r²SCAN with HSE06 band edges gives c-BN (110) with a TaRh3 overlayer (remark: this method failed its lab check) an electron barrier of 2.94 eV and a hole barrier of 2.84 eV.
r²SCAN with HSE06 band edges predicts that AlGaN2 (10-10) with a Mo overlayer (remark: this method failed its lab check) has an electron barrier of 1.84 eV and a hole barrier of 2.35 eV.